BaCuIrO5 (space group P-1) was studied in r²SCAN, where its log moment slope with log volume equals 0.42 and its hydrostatic bulk modulus equals 61.5 GPa. Within r²SCAN, Sc4Y5 (space group I4/mmm) is found to have a log moment slope with log volume of 0.74 and a hydrostatic bulk modulus of 43.2 GPa. Within r²SCAN, Ba2Sr (space group P-3m1) is found to have a log moment slope with log volume of 0.34 and a hydrostatic bulk modulus of 9.2 GPa. Within r²SCAN, Al3MnSi2Y3 (space group P-62m) is found to have a log moment slope with log volume of 0.78 and a hydrostatic bulk modulus of 89.6 GPa. Ba2GaRh (space group R3m) was studied in r2SCAN+rVV10, where its log moment slope with log volume equals -7.92 and its hydrostatic bulk modulus equals 17.4 GPa. Within r2SCAN+rVV10, NbTe8Ti4 (space group C2/m) is found to have a log moment slope with log volume of 1.04 and a hydrostatic bulk modulus of 51.5 GPa. Within r²SCAN, Hf4Mn3Ru (space group P4/mmm) is found to have a log moment slope with log volume of 0.21 and a hydrostatic bulk modulus of 144 GPa. Within r2SCAN+U, Bi2NiO8Pt (space group P2/m) is found to have a log moment slope with log volume of 0.16 and a hydrostatic bulk modulus of 168 GPa. Mn3Rh4Si (space group I4/mmm) was studied in r²SCAN, where its log moment slope with log volume equals 0.40 and its hydrostatic bulk modulus equals 195 GPa. NbPd4V (space group C2/m) was studied in r²SCAN, where its log moment slope with log volume equals 2.74 and its hydrostatic bulk modulus equals 185 GPa. Within r²SCAN, Zr4MnN2 (space group Cmcm) is found to have a log moment slope with log volume of 1.67 and a hydrostatic bulk modulus of 149 GPa. B2Mg2NiRh5 (space group P4/mbm) was studied in r²SCAN, where its log moment slope with log volume equals 0.90 and its hydrostatic bulk modulus equals 199 GPa.